DFT results

Ce$_3$GeO$_8$ (I$\bar{4}$2m) / r²SCAN / static dielectric constant ε$_0$: 30.4
chalcopyrite MgSiAs$_2$ / r²SCAN+rVV10 / static dielectric constant ε$_0$: 10.8
monoclinic NiP$_2$ (C2/c) / r²SCAN / static dielectric constant ε$_0$: 24.0
PrGaO$_3$ (Pnma) / r²SCAN / static dielectric constant ε$_0$: 21.2 [lab value: static permittivity 24 (orthorhombic, at 1 MHz)]
Rb2CaHf3O8 (R-3m) / r²SCAN / static dielectric constant ε$_0$: 15.4
LaPS (Pnma) / r²SCAN / static dielectric constant ε$_0$: 16.8
Na$_3$SeF (Pm$\bar{3}$m) / r²SCAN / static dielectric constant ε$_0$: 10.8
TlCdCl3 (Pnma) / r²SCAN+rVV10 / static dielectric constant ε$_0$: 12.6
KLaO$_2$ (R$\bar{3}$m) / r²SCAN / static dielectric constant ε$_0$: 17.9
TlPbAcCl6 (Imm2) / r²SCAN+rVV10 / static dielectric constant ε$_0$: 16.1
V$_2$O$_5$ (P4/n) / r²SCAN / static dielectric constant ε$_0$: 31.5 [lab value: V2O5 (Pmmn): static permittivity 13.84]
Ge$_3$SiAs$_4$Se$_4$ (Pnn2) / r²SCAN+rVV10 / static dielectric constant ε$_0$: 10.5
Ba$_3$In$_2$N$_4$ (C2/c) / r²SCAN / static dielectric constant ε$_0$: 26.4
alpha-Pb$_3$V$_2$O$_8$ / r²SCAN / static dielectric constant ε$_0$: 31.5 [lab value: Pb3V2O8 (P21/c): static permittivity 30 (ceramic, 298 K, approximate value)]
LiMgAs (F$\bar{4}$3m) / HSE / static dielectric constant ε$_0$: 11.6
GeAsSe (Pnna) / r²SCAN / static dielectric constant ε$_0$: 9.8
KBaScF6 (P3) / r²SCAN / static dielectric constant ε$_0$: 9.8
Ho$_2$MgTiO$_6$ (P2$_1$/m) / r²SCAN / static dielectric constant ε$_0$: 31.2
AlVBPO$_8$ (P2) / r²SCAN / static dielectric constant ε$_0$: 5.4
NaSnP (R3m) / r²SCAN / static dielectric constant ε$_0$: 13.9
LiCo4AlO8 (F-43m) / r²SCAN / static dielectric constant ε$_0$: 8.6
Mg(SCN)$_2$ (C2/m) / r²SCAN / static dielectric constant ε$_0$: 5.6
CsCuO (Cmcm) / r²SCAN+rVV10 / static dielectric constant ε$_0$: 8.9
Bi$_2$GeTe$_4$ (R$\bar{3}$m) / r²SCAN+rVV10 / static dielectric constant ε$_0$: 223.4
KCuZrS$_3$ (Cmcm) / r²SCAN+rVV10 / static dielectric constant ε$_0$: 31.7
CdI2-type GeI$_2$ (P$\bar{3}$m1) / r²SCAN+rVV10 / static dielectric constant ε$_0$: 42.5
In$_2$AlF$_9$ (P321) / r²SCAN / static dielectric constant ε$_0$: 5.5
Rb$_2$Zn$_2$TeS$_4$ (C2/m) / r²SCAN+rVV10 / static dielectric constant ε$_0$: 15.8
BaTeO$_3$ (P2$_1$/m) / r²SCAN / static dielectric constant ε$_0$: 13.1 [lab value: BaTeO3 (phase not stated): static permittivity 10 (ceramic, microwave frequency)]
CsICl (I4/mmm) / r²SCAN+rVV10 / static dielectric constant ε$_0$: 7.6
PbZrO$_3$ (R3c) / r²SCAN / static dielectric constant ε$_0$: 57.7 [lab value: PbZrO3 (Pbam): static permittivity 200 (ceramic, at 1 MHz)]
BiB$_3$O$_6$ (R3) / r²SCAN / static dielectric constant ε$_0$: 7.0 [lab value: BiB3O6 (α, C2): static permittivity 12 (single crystal, 298 K, eps11 component, constant stress, impedance method)]